Computed values

r²SCAN predicts that Ca3CdO4(210) surface (space group Pm-3m, No. 221) has a surface energy γ of 1.24 J/m2.

PBEsol gives Cs2Te2Zn (space group P42/mcm, No. 132) a heat of formation of -0.86 eV atom⁻¹.

r²SCAN predicts that GdNbO28Sn2V8 (space group P-1, No. 2) has a theoretical density of 3.35 g/cm^3, an E_compound − E_competing phases of 10 meV atom⁻¹ and a cohesion energy of 5.88 eV atom⁻¹.

r2SCAN+rVV10 predicts that Ga6TiV(112) surface (space group P4/mmm, No. 123) has a surface energy γ of 1.49 J/m2.

r²SCAN predicts that Pt8Ru (space group I4/mmm, No. 139) has a magnetization M of 0.62 μB/atom.

DD-r2SCANH with spin-orbit coupling predicts that Cl3GeTl (space group Pna21, No. 33) has a DD-r²SCANH E_g(min. direct) − E_g(fundamental) of 0.06 eV.

r²SCAN predicts that Hf5C4N (space group Immm) has a theoretical density of 12.86 g/cm^3, an E_compound − E_competing phases of -2 meV atom⁻¹, a cohesion energy of 8.01 eV atom⁻¹ and an electronic DOS g(E_F) of 0.14 per eV per atom.

r²SCAN predicts that AgCuSe(102) surface (space group Cmcm, No. 63) has a surface energy γ of 0.26 J/m2.

DD-r2SCANH with spin-orbit coupling gives InMgScSe4 (space group Imma, No. 74) a theoretical VBM–CBM gap of 1.91 eV.

r²SCAN gives Ti8MoC6Sb2 (space group Cm) a K_0 of 162 GPa.

HSE06 gives As3Mg4SbSr2 (space group P-3m1, No. 164) a theoretical smallest valence-to-conduction band separation at the same k-point of 1.63 eV and a theoretical electronic band gap E_g with SOC included of 1.49 eV.

r²SCAN predicts that C2LaN2Zr3(0001) surface (space group R-3m, No. 166) has a non-dissociative NH3 adsorption energy with the r2SCAN functional of -0.81 eV.